Calculations on Na2BiSbO4 [C2, no. 5] with HSE06 (remark: doubtful: it includes the strain energy of another functional's geometry) yield a ΔH_mix relative to NaBiO2 (C2/c) and NaSbO2 (C2/c) of -1.364 meV per atom.